Formula & Symmetry & Case & Theory & Remark & Result & experimental value \\
\hline
MnPdS2 & R-3m & - & DFT (PBEsol) & - & E_form -0.49 eV atom⁻¹ & - \\
rhombohedral Pt2Ge3Se5 & R-3m, no. 166 & external pressure of 12 GPa & DFT (r2SCAN) & doubtful & electronic DOS in a window of about ±0.2 eV centered on the Fermi energy 0.366 states/eV per atom & - \\
rhombohedral NbRuCoAl9 & R3, no. 146 & - & DFT (r2SCAN) & - & magnetic moment 0.16 Bohr magnetons per atom & - \\
In2TeSe & Fmmm & -2.25% biaxial strain in the (010) plane, other dimensions held & DFT (r2SCAN) & - & energy relative to the unstrained structure 7.209 meV per atom; ⟨σ_∥⟩ (tension positive) -1.707 GPa & - \\
MgPbSSe & R3m & +1.2% uniaxial strain along [0001] & DFT (PBEsol) & - & lowest Γ-point phonon frequency excluding acoustic modes (imaginary reported as negative) 73.10 cm-1 & - \\
TiVO4 & I41md & +1% uniaxial strain along [100] & DFT (PBEsol) & - & atomic volume 10.1 A^3/atom & - \\
MgSiO3 ilmenite & - & (11-20) in-plane biaxial strain of +3%, no out-of-plane cell relaxation & DFT (r2SCAN) & - & median of the energy distribution of optical transitions 13.62 eV; energy relative to the unstrained structure 21.96 meV per atom; ⟨σ_∥⟩ (tension positive) 12.97 GPa & - \\
tetragonal Zr5Ni4Al & P4/m, no. 83 & - & MACE-MPA-0 (machine-learned potential) & - & elastic stiffness coefficient c44 43.18 GPa; ν_VRH 0.395; polycrystalline P-wave velocity 4.716 km/s; S-wave velocity of the polycrystalline material 1.966 km/s; Debye temperature derived from elastic moduli 256.5 K & - \\
monoclinic AuSn2Sb3 & Cm, no. 8 & - & optPBE-vdW & doubtful: it includes the strain energy of another functional's geometry & E_form 0.05 eV atom⁻¹ & - \\
rhombohedral MnCoF6 & R-3, no. 148 & - & DFT (r2SCAN) & not the ground state & bulk modulus B_0 34 GPa & - \\
trigonal BaCr2GaO8 & P-3, no. 147 & FM ordering & DFT (r2SCAN) & - & atomic volume 14.1 A^3/atom & - \\
orthorhombic-II HfO2 & - & under uniaxial strain of +2% in the [010] direction & QSGW & - & calculated band gap 5.96 eV & unstrained HfO2 (amorphous): band gap 5.7 eV (electron energy loss spectroscopy) \\
In4GaYN6 & P3 & - & GFN1-xTB (tight binding) & - & lowest Γ-point phonon frequency excluding acoustic modes (imaginary reported as negative) 60.52 cm-1 & - \\
trigonal Ir4Cu5Al3 & P3m1, no. 156 & - & DFT (r2SCAN) & - & E_form -0.26 eV atom⁻¹ & - \\
cubic TiVCo4 & F-43m, no. 216 & - & DFT (PBEsol) & - & magnetic moment 0.11 Bohr magnetons per atom & - \\
CsNa2P & Pmmn & - & SCAN+rVV10 & - & atomic volume 31.1 A^3/atom & - \\